First-principles data

Task: estimate the B2GP-PLYP-D3(BJ)//ωB97X-D3(BJ) result for the NH2⁻ + NbO fragmentation channel in DEA to gaseous NbO(NH2) (remark: not checked against measurements).
Answer: thermochemical threshold energy at 0 K 3.00 eV

Task: estimate the B2GP-PLYP-D3(BJ)//ωB97X-D3(BJ) result for the gas-phase dissociative electron attachment e⁻ + Ge(SH)2 → Ge(SH) + SH⁻ (remark: not checked against measurements).
Answer: thermochemical threshold energy at 0 K 1.09 eV

Q: What does B2GP-PLYP-D3(BJ)//ωB97X-D3(BJ) give for dissociative ionization of gas-phase AgCl(C2H4) by electron impact to give Ag(C2H4)⁺ + Cl + 2e⁻ (remark: not checked against measurements)?
A: The thermochemical threshold energy at 0 K is 10.21 eV.

Q: What does ωB97M-V//ωB97X-D3(BJ) give for the gas-phase ion-pair formation e⁻ + InMe2(PH3) → InMe(PH3)⁺ + CH3⁻ + e⁻ (remark: not checked against measurements)?
A: The thermochemical threshold energy at 0 K is 7.99 eV.

Q: What does B2GP-PLYP-D3(BJ)//ωB97X-D3(BJ) give for the gas-phase dissociative ionization e⁻ + Si(OH)(OMe)2 → Si(OMe)2 + OH⁺ + 2 e⁻ (remark: not checked against measurements)?
A: The thermochemical threshold energy at 0 K is 16.30 eV.

Task: estimate the ωB97M-V//ωB97X-D3(BJ) result for the gas-phase dissociative electron attachment e⁻ + Sn(acac)2 → Sn(acac) + acac⁻ (acac: acetylacetonato) (remark: not checked against measurements).
Answer: thermochemical threshold energy at 0 K 0.92 eV

Task: estimate the r²SCAN-D4//ωB97X-D3(BJ) result for the electron-attachment-induced fragmentation of vapor-phase SiH3(NC4H8) into SiH2(NC4H8)⁻ and neutral H (ligand: pyrrolidino) (remark: not checked against measurements).
Answer: thermochemical threshold energy at 0 K 2.57 eV

Task: estimate the B2GP-PLYP-D3(BJ)//ωB97X-D3(BJ) result for the gas-phase dissociative electron attachment e⁻ + TeMe(NCO) → Te(NCO) + CH3⁻ (remark: not checked against measurements).
Answer: thermochemical threshold energy at 0 K 2.23 eV

Task: estimate the PBE0-D3(BJ)//ωB97X-D3(BJ) result for the gas-phase dissociative electron attachment e⁻ + AlBr3(NCMe) → AlBr2(NCMe) + Br⁻ (NCMe: acetonitrile) (remark: not checked against measurements).
Answer: thermochemical threshold energy at 0 K 1.16 eV

Q: What does ωB97M-V//ωB97X-D3(BJ) give for the gas-phase ion-pair formation e⁻ + Sn(OtBu) → Sn⁻ + OtBu⁺ (rearranged) + e⁻ (remark: not checked against measurements)?
A: The thermochemical threshold energy at 0 K is 7.92 eV.

Q: What does r²SCAN-D4//ωB97X-D3(BJ) give for the process e⁻ + CF3SF5 → SF5⁻ + CF3 (DEA, gas phase) (parent molecule: trifluoromethylsulfur pentafluoride) (remark: not checked against measurements)?
A: The thermochemical threshold energy at 0 K is -1.41 eV.

Task: estimate the B2GP-PLYP-D3(BJ)//ωB97X-D3(BJ) result for the ionizing electron–MoBr2(CO)4 collision producing MoBr2(CO)3 + CO⁺ + 2e in the gas phase (remark: not checked against measurements; a ground state's spin is unsure).
Answer: thermochemical threshold energy at 0 K 15.00 eV

Task: estimate the PBE0-D3(BJ)//ωB97X-D3(BJ) result for the gas-phase dissociative electron attachment e⁻ + AlCl(NEtMe) → Al(NEtMe) + Cl⁻ (remark: not checked against measurements).
Answer: thermochemical threshold energy at 0 K -0.09 eV

Q: What does ωB97M-V//ωB97X-D3(BJ) give for the gas-phase dissociative electron attachment e⁻ + ZnEtBr → ZnBr⁻ + C2H5 (remark: not checked against measurements)?
A: The thermochemical threshold energy at 0 K is 0.66 eV.

Q: What does B2GP-PLYP-D3(BJ)//ωB97X-D3(BJ) give for F atom elimination upon electron attachment to isolated TaF5(PH3) yielding TaF4(PH3)⁻ as fragments held weakly together (remark: not checked against measurements)?
A: The thermochemical threshold energy at 0 K is 4.64 eV.

Task: estimate the PBE0-D3(BJ)//ωB97X-D3(BJ) result for the gas-phase dissociative electron attachment e⁻ + CH2ClBr → CH2Cl⁻ + Br (remark: not checked against measurements).
Answer: thermochemical threshold energy at 0 K 2.20 eV